DFT results

monoclinic HfSi2O6 (Cm) | MVS | theoretical smallest direct gap 3.625 eV
rhombohedral NaRhCl6 (R-3) | DFT-LDA | density of states within about 0.2 eV of the Fermi level 0.968 states/eV per atom